According to r²SCAN+rVV10, the (001) surface of trirutile Cr2O6Te (9.1 Å thin film) (remark: doubtful: it includes the strain energy of another functional's geometry) has a surface energy per unit area of 1.91 J/m2. At the HSE06 level, the (110) surface of MgCo5Ga4 in P4/mmm (8.1 Å film) (remark: doubtful: it includes the strain energy of another functional's geometry) shows a surface energy per unit area of 0.44 J/m2. At the HSE12 level, the (110) surface of FeSc5Zn4 in P4/mmm, tetragonal (6.8 Å thin film) (remark: doubtful: it includes the strain energy of another functional's geometry) shows a surface energy per unit area of 1.26 J/m2. According to HSE06, the (110) surface of Ru5Si4Ta in P4/mmm, tetragonal (8.2 Å thin film) (remark: doubtful: it includes the strain energy of another functional's geometry) has a surface energy per unit area of 2.23 J/m2. At the r2SCAN level, the (100) surface of Al2Fe3 in Fdd2, orthorhombic (8.6 Å thin film) (remark: doubtful: it includes the strain energy of another functional's geometry) shows a surface energy per unit area of 1.76 J/m2. At the PBEsol level, the (101) surface of Pd4Te in P-421c (7.9 Å film) shows a surface energy per unit area of 1.21 J/m2. At the HSE03 level, the (100) surface of Ni2P2Sc in I4/mmm, tetragonal (7.4 Å thin film) (remark: doubtful: it includes the strain energy of another functional's geometry) shows a surface energy per unit area of 1.66 J/m2. According to r²SCAN+SOC, the (0001) surface of tysonite-type BiF3 (7.2 Å thin film) has a surface energy per unit area of 0.38 J/m2. According to PBEsol, the (10-11) surface of Nb2V3Mo2 in R-3m (7.5 Å film) has a surface energy per unit area of 3.08 J/m2. According to HSE12, the (110) surface of AlIrMgTi in F-43m, cubic (4.4 Å thin film) (remark: doubtful: it includes the strain energy of another functional's geometry) has a surface energy per unit area of 1.75 J/m2. According to r²SCAN+SOC, the (110) surface of AuGaZn2 in P4/mmm, tetragonal (9.8 Å thin film) has a surface energy per unit area of 0.47 J/m2. According to r²SCAN+SOC, the (100) surface of InPd2Ti2 in P4/mbm, tetragonal (11.0 Å thin film) has a surface energy per unit area of 1.87 J/m2. At the PBEsol level, the (110) surface of AgCs2F6Sc in Fm-3m, cubic (12.6 Å thin film) shows a surface energy per unit area of 0.31 J/m2. According to rev-vdW-DF2, the (110) surface of RuTa5W4 in P4/mmm, tetragonal (9.0 Å thin film) (remark: doubtful: it includes the strain energy of another functional's geometry) has a surface energy per unit area of 3.18 J/m2. According to HISS, the (100) surface of BaMgO2 in P4/nmm, tetragonal (5.9 Å thin film) (remark: doubtful: it includes the strain energy of another functional's geometry) has a surface energy per unit area of 1.06 J/m2. At the PBEsol level, the (100) surface of FeSiTa in Pnma, orthorhombic (6.1 Å thin film) shows a surface energy per unit area of 3.40 J/m2. According to SevenNet-0 (machine-learned potential), the (010) surface of BaCd2K2Te4 in C2/m, monoclinic (6.9 Å thin film) has a surface energy per unit area of 0.27 J/m2. At the r2SCAN level, the (10-10) surface of GaNi2Sc4Zn in R-3m, rhombohedral (3.9 Å thin film) shows a surface energy per unit area of 1.49 J/m2. At the PBEsol level, the (010) surface of Co2MoSi3Ti3 in Amm2, orthorhombic (10.7 Å thin film) shows a surface energy per unit area of 2.85 J/m2. According to HSE06, the (11-20) surface of CaAl2Si2-type As2BaMg2 in P-3m1, trigonal (6.7 Å thin film) has a surface energy per unit area of 0.74 J/m2. According to PBEsol, the (11-20) surface of Cd3STe2 in P3m1, trigonal (6.6 Å thin film) has a surface energy per unit area of 0.28 J/m2. According to r²SCAN+SOC, the (110) surface of RhPtPd2Ga2 in Pmc21 (3.6 Å film) (remark: doubtful: it includes the strain energy of another functional's geometry) has a surface energy per unit area of 1.78 J/m2. According to PBEsol, the (001) surface of Au3Ag2In in P2/m (6.4 Å film) has a surface energy per unit area of 0.91 J/m2. At the HSE12s level, the (100) surface of ordered W0.5Mo0.5 in P4/nmm, tetragonal (4.4 Å thin film) (remark: doubtful: it includes the strain energy of another functional's geometry) shows a surface energy per unit area of 3.42 J/m2. At the HSE06 level, the (11-20) surface of AuIn2Ni in P-3m1, trigonal (8.3 Å thin film) (remark: doubtful: it includes the strain energy of another functional's geometry) shows a surface energy per unit area of 0.89 J/m2. At the r2SCAN level, the (100) surface of Cs4RuO4 in I4/m (8.5 Å film) (remark: not the ground state) shows a surface energy per unit area of 0.38 J/m2. At the PET-MAD-S 1.6 (machine-learned potential) level, the (11-20) surface of Sr2BiI in R-3m (4.9 Å film) shows a surface energy per unit area of 0.47 J/m2. At the LDA level, the (110) surface of GaAl4N5 in I4/m (18.3 Å film) (remark: doubtful: it includes the strain energy of another functional's geometry) shows a surface energy per unit area of 2.50 J/m2. At the HSE06 level, the (11-20) surface of C2Ga2Mo3Ti in P3m1, trigonal (4.5 Å thin film) (remark: doubtful: it includes the strain energy of another functional's geometry) shows a surface energy per unit area of 2.49 J/m2. According to r2SCAN, the (110) surface of LiNbIrAl in F-43m (10.8 Å film) has a surface energy per unit area of 2.34 J/m2. According to r2SCAN, the (001) surface of Se2Ti in Fd-3m, cubic (12.6 Å thin film) has a surface energy per unit area of 0.39 J/m2. At the WC level, the (101) surface of CuFe2Zr3 in P4/mmm, tetragonal (8.9 Å thin film) (remark: doubtful: it includes the strain energy of another functional's geometry) shows a surface energy per unit area of 2.25 J/m2.